Computed values

At the r2SCAN level, cuprosklodowskite (CuU2Si2O10(OH)2·6H2O) shows a computed band-gap energy of 1.9 eV.

At the HSE06 level, Co2Zn in C2/m shows a computed band-gap energy of 0.0 eV.

According to HSE06, MgInAlO4 in P4122 has a computed band-gap energy of 4.5 eV.

At the HSE06 level, GaIr2O6 in P321 shows a computed band-gap energy of 0.0 eV.